Simulation summary

rSCAN predicts that Cd₃HgSb₄AsP₃ in Cm (remark: doubtful: it includes the strain energy of another functional's geometry) has a Cd₃HgSb₄As₄–Cd₃HgSb₄P₄ mixing energy (R3m endmembers as reference) of 2.919 meV/atom.